DFT results

Formula	Symmetry	System	Method	Remark	Result
B1 AlN	-	C incorporated on the N sublattice (C_N), dopant: C, 6.25%	PBEsol	doubtful	net spin magnetic moment per cell 0.341 μ_B; largest local magnetic moment (spin contribution) 0.066 μ_B
MgZnO2	P3m1	neutral Zn vacancy, under +1.5% of biaxial strain in the (0001) plane, 36-atom cell	LDA	-	net spin magnetic moment per cell 1.999 μ_B; largest local magnetic moment (spin contribution) 0.212 μ_B
GaAl5As6	#156	neutral Ga-on-As antisite (Ga_As) (site 1 of 6), 48-atom host supercell	HSE03	doubtful	net spin magnetic moment per cell 0.500 μ_B; largest local magnetic moment (spin contribution) 0.102 μ_B
orthorhombic MgGeN2	Pna21	C substituting for N (site 1 of 2), 1 in 16	PBE	-	net spin magnetic moment per cell 1 μ_B; largest local magnetic moment (spin contribution) 0.652 μ_B
GaN	-	Si incorporated on the N sublattice (Si_N), 1/18 substitution	PBE+D3(BJ)	doubtful: the moment doesn't fit the electron count, so bands are partly filled on this k-mesh	net spin magnetic moment per cell 0.776 μ_B; largest local magnetic moment (spin contribution) 0.132 μ_B
Sr3P4	#9	S incorporated on the P sublattice (S_P) (8-fold site), 1/16 substitution	PBEsol	doubtful	net spin magnetic moment per cell 0.332 μ_B; largest local magnetic moment (spin contribution) 0.052 μ_B
LaYO3	#156	Zr incorporated on the Y sublattice (Zr_Y), 1/6 substitution	PBEsol	-	net spin magnetic moment per cell 0.998 μ_B; largest local magnetic moment (spin contribution) 0.164 μ_B
SnGeP4O14	#1	Si incorporated on the P sublattice (Si_P) (site 3 of 4), dopant: Si, 25%	PBE	-	net spin magnetic moment per cell 1 μ_B; largest local magnetic moment (spin contribution) 0.219 μ_B
GaAl3N4	#156	neutral Ga vacancy (V_Ga), +3% biaxial strain in the (0001) plane, 32-atom supercell	LDA	doubtful: the moment doesn't fit the electron count, so bands are partly filled on this k-mesh	net spin magnetic moment per cell 2.115 μ_B; largest local magnetic moment (spin contribution) 0.679 μ_B
ZnCdTe2	#122	neutral Zn vacancy (V_Zn), 32-atom host supercell	PBEsol	doubtful	net spin magnetic moment per cell 0.160 μ_B; largest local magnetic moment (spin contribution) 0.018 μ_B
WVS4	#38	neutral S-on-W antisite (S_W), -3% biaxial strain in the (10-10) plane, 24-atom supercell	PBE+D3(BJ)	doubtful	net spin magnetic moment per cell 1.975 μ_B
α-PbO2-type ZnF2	-	Cu incorporated on the Zn sublattice (Cu_Zn), dopant: Cu, 25%	r2SCAN	-	net spin magnetic moment per cell 1 μ_B; largest local magnetic moment (spin contribution) 0.788 μ_B
As2S3	#12	Ge incorporated on the As sublattice (Ge_As) (6-fold site), 1/12 substitution	PBE+D3(BJ)	doubtful: the moment doesn't fit the electron count, so bands are partly filled on this k-mesh	net spin magnetic moment per cell 0.667 μ_B; largest local magnetic moment (spin contribution) 0.091 μ_B
MnHg2S3	#119	Se incorporated on the S sublattice (Se_S) (next to 2 Hg and 2 Mn), 1/12 substitution	r2SCAN	-	net spin magnetic moment per cell 0.000 μ_B; largest local magnetic moment (spin contribution) 4.040 μ_B
AlVSe4	#82	neutral vanadium-on-Al antisite, +1.2% biaxial strain in the (001) plane, 30-atom supercell	PBEsol	-	net spin magnetic moment per cell 2 μ_B; largest local magnetic moment (spin contribution) 0.929 μ_B
Lu2NbVO8	#82	Zr incorporated on the Lu sublattice (Zr_Lu) (site 2 of 2), 1/4 substitution	PBEsol	-	net spin magnetic moment per cell 1 μ_B; largest local magnetic moment (spin contribution) 0.348 μ_B
TiSiO4	F-43m	Sb substituting for Si, 1 in 4	r2SCAN	-	net spin magnetic moment per cell 1 μ_B; largest local magnetic moment (spin contribution) 0.218 μ_B
W4Se5Te3	#156	As incorporated on the Te sublattice (As_Te) (site 2 of 3), 1/9 substitution	LDA	doubtful	net spin magnetic moment per cell 0.182 μ_B; largest local magnetic moment (spin contribution) 0.031 μ_B
MoSTe	#156	neutral S vacancy (V_S) (site 3 of 4), 36-atom host supercell	rVV10	-	net spin magnetic moment per cell 1.948 μ_B; largest local magnetic moment (spin contribution) 0.404 μ_B
HfZr3O8	Pmm2	V substituting for Zr (site 2 of 2), 1 in 6	r2SCAN	-	net spin magnetic moment per cell 1 μ_B; largest local magnetic moment (spin contribution) 0.758 μ_B
rock salt LiCl	-	Pb incorporated on the Li sublattice (Pb_Li), 1/16 substitution	LDA	-	net spin magnetic moment per cell 1 μ_B; largest local magnetic moment (spin contribution) 0.194 μ_B
Mg2BiSb3O12	#35	neutral Mg vacancy (V_Mg) (site 1 of 2), 36-atom host supercell	PBEsol	doubtful: the moment doesn't fit the electron count, so bands are partly filled on this k-mesh	net spin magnetic moment per cell 0.972 μ_B; largest local magnetic moment (spin contribution) 0.351 μ_B
KGaF4	#119	Zn incorporated on the Ga sublattice (Zn_Ga), 1/5 substitution	PBEsol	-	net spin magnetic moment per cell 1 μ_B; largest local magnetic moment (spin contribution) 0.245 μ_B
HfZrSi2O8	#119	N incorporated on the O sublattice (N_O) (site 1 of 2), dopant: N, 12.5%	r2SCAN	-	net spin magnetic moment per cell 1 μ_B; largest local magnetic moment (spin contribution) 0.558 μ_B
wurtzite MgTe	-	P incorporated on the Te sublattice (P_Te), 12.5% P doping, -0.75% biaxial strain in the (0001) plane	PBE	doubtful: the moment doesn't fit the electron count, so bands are partly filled on this k-mesh	net spin magnetic moment per cell 0.567 μ_B; largest local magnetic moment (spin contribution) 0.097 μ_B
Mg2Zn3S5	#8	N incorporated on the S sublattice (N_S) (site 1 of 5), 1/15 substitution	PBE+D3	doubtful: the run may have ended in a false, metastable or unconverged electronic or spin state	net spin magnetic moment per cell 0.000 μ_B; largest local magnetic moment (spin contribution) 0.000 μ_B
graphite (C)	#194	neutral C interstitial (C_i), 36-atom host supercell	SCC-DFTB+LJ (tight binding)	doubtful: the moment doesn't fit the electron count, so bands are partly filled on this k-mesh	net spin magnetic moment per cell 1.526 μ_B; largest local magnetic moment (spin contribution) 0.283 μ_B
Cu3Au-type MnPt3	-	neutral Pt vacancy (V_Pt), 32-atom host supercell	PBE	doubtful	net spin magnetic moment per cell 33.24 μ_B
Bi2Te3	-	Sb substituting for Te (6-fold site) in a sheet, 1 in 21	PBE	doubtful	net spin magnetic moment per cell 0.500 μ_B; largest local magnetic moment (spin contribution) 0.098 μ_B
rock salt RbH	-	neutral H vacancy (V_H), 32-atom host supercell	PBEsol+D3	-	net spin magnetic moment per cell 1 μ_B; largest local magnetic moment (spin contribution) 0.130 μ_B
Y2TaNbO8	#5	Br incorporated on the O sublattice (Br_O) (site 1 of 4), 1/16 substitution	PBEsol	-	net spin magnetic moment per cell 1 μ_B; largest local magnetic moment (spin contribution) 0.270 μ_B
Sr3CuFe2O6	P4/mmm	neutral Sr vacancy (site 2 of 2), 48-atom cell	r2SCAN	doubtful	net spin magnetic moment per cell 29.62 μ_B